First-principles data

* tetragonal Ga$_2$PdRu(110) (P4/mmm, #123), slab thickness = 10.8 Å: r²SCAN (remark: doubtful) density of states N(E) averaged over approximately E$_F$ ± 0.2 eV 0.415 states/eV per atom
* tetragonal NbNa$_2$F$_6$ (P4$_2$/mnm, #136): r²SCAN unit-cell parameter a 5.004 angstrom, length of lattice vector c 10.23 angstrom [measured: a = 5.042, c = 10.277 Å (trirutile, powder)]